{"compound": "α-Al2O3", "space_group": "R-3c", "system": "P on Al's site, charge -1, spin 1/2, about C3 symmetry, nucleus: O with 4 Al at 1.87 to 1.98 Å, 2.9 Å from the atom with the most spin, mean of 3 alike", "method": "PBEsol on HSE06 geometries", "isotropic part of the ¹⁷O hyperfine tensor [MHz]": -15.3, "axial component of the ¹⁷O hyperfine tensor, (A∥ − A_iso)/2 [MHz]": -3.12, "¹⁷O NQCC [MHz]": 2.15, "site spin magnetisation (Voronoi-cell integration) [electrons]": 0.030}
{"compound": "c-indium sesquioxide", "system": "Ca_{In} defect, charge +1, spin 1, on the In site with 6 O at a mean 2.18 Å, about Ci symmetry, nucleus: O with 4 In at 2.12 to 2.25 Å, 2.73 Å from the atom with the most spin, mean of 2 alike", "method": "DD-PBE0 on HSE06 geometries", "remark": "a lower, rearranged state exists", "isotropic part of the ¹⁷O hyperfine tensor [MHz]": -3.20, "axial component of the ¹⁷O hyperfine tensor, (A∥ − A_iso)/2 [MHz]": -7.49, "¹⁷O NQCC [MHz]": -2.52, "site spin magnetisation (Voronoi-cell integration) [electrons]": 0.084}
{"compound": "polar orthorhombic hafnium dioxide", "space_group": "Pca21, No. 29", "system": "V_{O} defect, charge -1, spin 1/2, on the O site with 4 Hf at a mean 2.18 Å, about C1 symmetry, nucleus: O with 3 Hf at 2.02 to 2.17 Å, 5.5 Å from the atom with the most spin", "method": "DD-PBE0 on HSE06 geometries", "remark": "the electron may be partly the host's own", "isotropic part of the ¹⁷O hyperfine tensor [MHz]": -7.10, "axial component of the ¹⁷O hyperfine tensor, (A∥ − A_iso)/2 [MHz]": -0.83, "¹⁷O NQCC [MHz]": 1.68, "site spin magnetisation (Voronoi-cell integration) [electrons]": 0.007}
{"compound": "β-gallia", "space_group": "C2/m, No. 12", "system": "Zn_{Ga} defect, charge 0, spin 1/2, on the Ga site with 4 O at a mean 1.84 Å, about Cs symmetry, nucleus: O with 1 Zn at 2.02 Å and 2 Ga at 2.04 to 2.05 Å, with the most spin", "method": "PBEsol on HSE06 geometries", "isotropic part of the ¹⁷O hyperfine tensor [MHz]": -23.1, "axial component of the ¹⁷O hyperfine tensor, (A∥ − A_iso)/2 [MHz]": -80.2, "¹⁷O NQCC [MHz]": -6.52, "site spin magnetisation (Voronoi-cell integration) [electrons]": 0.556}
{"compound": "baddeleyite (zirconium oxide)", "system": "H_{i}–F_{i} complex, charge -1, spin 1/2, about C1 symmetry, nucleus: O with 4 Zr at 2.15 to 2.28 Å, 2.17 Å from the atom with the most spin", "method": "r2SCAN on HSE06 geometries", "remark": "this charge is never the stable one; in a test radical the isotropic part was over 25% off the all-electron value", "isotropic part of the ¹⁷O hyperfine tensor [MHz]": -3.27, "axial component of the ¹⁷O hyperfine tensor, (A∥ − A_iso)/2 [MHz]": -5.76}
{"compound": "InGaZnO4", "space_group": "P2/m", "system": "N on O's site, Ga and Zn ordered in rows, charge +1, spin 1, on the O site with 2 Ga and 2 Zn at a mean 1.99 Å, about Cs symmetry, nucleus: O with 1 Zn at 1.97 Å and 3 In at 2.17 to 2.18 Å, 2.84 Å from the atom with the most spin, mean of 2 alike", "method": "DD-PBE0 on HSE06 geometries", "remark": "this charge is never the stable one", "isotropic part of the ¹⁷O hyperfine tensor [MHz]": -9.31, "axial component of the ¹⁷O hyperfine tensor, (A∥ − A_iso)/2 [MHz]": -6.63, "¹⁷O NQCC [MHz]": -1.17, "site spin magnetisation (Voronoi-cell integration) [electrons]": 0.076}
{"compound": "A-type lanthanum(III) oxide", "system": "V_{O} defect, charge -2, spin 1, on the O site with 4 La at a mean 2.39 Å, about C3v symmetry, nucleus: O with 4 La at 2.31 to 2.44 Å, 2.42 Å from the atom with the most spin, mean of 3 alike", "method": "DD-PBE0 on HSE06 geometries", "isotropic part of the ¹⁷O hyperfine tensor [MHz]": -1.47, "axial component of the ¹⁷O hyperfine tensor, (A∥ − A_iso)/2 [MHz]": -1.74, "¹⁷O NQCC [MHz]": 1.21, "site spin magnetisation (Voronoi-cell integration) [electrons]": 0.133}
{"compound": "rutile tin(IV) oxide", "system": "H_{i}–V_{Sn} complex, charge -2, spin 1/2, about C1 symmetry, nucleus: O with 3 Sn at 2.07 to 2.08 Å, 2.65 Å from the atom with the most spin", "method": "r2SCAN on HSE06 geometries", "remark": "in a test radical the isotropic part was over 25% off the all-electron value", "isotropic part of the ¹⁷O hyperfine tensor [MHz]": -14.8, "axial component of the ¹⁷O hyperfine tensor, (A∥ − A_iso)/2 [MHz]": -14.5}
{"compound": "HfZrO4", "space_group": "Pc", "system": "vacancy of O next to a vacancy of Zr, polar orthorhombic phase, Hf and Zr in alternate (001) planes, charge -1, spin 1/2, on the O site with 1 Hf and 2 Zr at a mean 2.11 Å, about C1 symmetry, nucleus: O with 2 Hf at 2.09 Å, 1 O at 2.21 Å and 1 Zr at 2.73 Å, with the most spin", "method": "PBEsol on HSE06 geometries", "remark": "this charge is never the stable one", "isotropic part of the ¹⁷O hyperfine tensor [MHz]": -24.5, "axial component of the ¹⁷O hyperfine tensor, (A∥ − A_iso)/2 [MHz]": -87.2, "¹⁷O NQCC [MHz]": -8.51, "site spin magnetisation (Voronoi-cell integration) [electrons]": 0.572}
{"compound": "zinc monoxide", "system": "Mn_{Zn} defect, charge +1, spin 2, about Cs symmetry, nucleus: O with 1 Mn at 1.94 Å and 3 Zn at 2.00 to 2.02 Å, 1.94 Å from the atom with the most spin", "method": "DD-PBE0 on HSE06 geometries", "isotropic part of the ¹⁷O hyperfine tensor [MHz]": -10.0, "axial component of the ¹⁷O hyperfine tensor, (A∥ − A_iso)/2 [MHz]": 1.87, "¹⁷O NQCC [MHz]": -1.18, "site spin magnetisation (Voronoi-cell integration) [electrons]": 0.077}
{"compound": "magnesium monoxide", "system": "V_{Mg}–V_{Mg} complex, charge -2, spin 1, about D2h symmetry, nucleus: O with 5 Mg at 2.01 to 2.06 Å, 3.16 Å from the atom with the most spin, mean of 4 alike", "method": "hybrid DFT (HSE06)", "isotropic part of the ¹⁷O hyperfine tensor [MHz]": -1.82, "axial component of the ¹⁷O hyperfine tensor, (A∥ − A_iso)/2 [MHz]": -1.94, "¹⁷O NQCC [MHz]": 0.96, "asymmetry of the EFG tensor": 0.11, "site spin magnetisation (Voronoi-cell integration) [electrons]": 0.025, "integrated s spin density inside the atomic PAW sphere [electrons]": 0.001}
{"compound": "quartz (silicon(IV) oxide)", "space_group": "P3221, No. 154", "system": "F_{i}–N_{O} complex, charge +1, spin 1/2, about C1 symmetry, nucleus: O with 2 Si at 1.58 to 1.63 Å, 2.73 Å from the atom with the most spin", "method": "hybrid DFT (HSE06)", "isotropic part of the ¹⁷O hyperfine tensor [MHz]": -0.79, "axial component of the ¹⁷O hyperfine tensor, (A∥ − A_iso)/2 [MHz]": -4.24, "¹⁷O NQCC [MHz]": -5.35, "asymmetry of the EFG tensor": 0.33, "site spin magnetisation (Voronoi-cell integration) [electrons]": 0.021, "Np↑ − Np↓ in the atom's PAW sphere [electrons]": 0.019}
{"compound": "rutile TiO2", "space_group": "P42/mnm", "system": "F on O's site, charge 0, spin 1/2, about Cs symmetry, nucleus: O with 3 Ti at 1.88 to 1.98 Å, 1.98 Å from the atom with the most spin", "method": "hybrid DFT (HSE06)", "isotropic part of the ¹⁷O hyperfine tensor [MHz]": 7.16, "axial component of the ¹⁷O hyperfine tensor, (A∥ − A_iso)/2 [MHz]": -3.70, "site spin magnetisation (Voronoi-cell integration) [electrons]": 0.020, "integrated s spin density inside the atomic PAW sphere [electrons]": -0.001, "Np↑ − Np↓ in the atom's PAW sphere [electrons]": -0.008}
{"compound": "hafnium(IV) silicate", "space_group": "I41/amd, No. 141", "system": "V_{Si}–V_{O} complex, charge -3, spin 1/2, about Cs symmetry, nucleus: O with 1 Si at 1.62 Å and 2 Hf at 2.14 to 2.24 Å, 2.14 Å from the atom with the most spin", "method": "PBEsol on HSE06 geometries", "isotropic part of the ¹⁷O hyperfine tensor [MHz]": -40.0, "axial component of the ¹⁷O hyperfine tensor, (A∥ − A_iso)/2 [MHz]": -1.59, "site spin magnetisation (Voronoi-cell integration) [electrons]": 0.019}
{"compound": "4H-carborundum", "system": "O_{i} defect, 4H polytype, charge -1, spin 1/2, about Cs symmetry, nucleus: O with 1 C at 1.41 Å and 2 Si at 1.63 to 2.01 Å, part of the defect, 1.63 Å from the atom with the most spin", "method": "DD-PBE0 on HSE06 geometries", "remark": "this charge is never the stable one; probably depends on the cell's size", "isotropic part of the ¹⁷O hyperfine tensor [MHz]": -40.8, "axial component of the ¹⁷O hyperfine tensor, (A∥ − A_iso)/2 [MHz]": -0.33, "¹⁷O NQCC [MHz]": -8.66, "site spin magnetisation (Voronoi-cell integration) [electrons]": 0.010}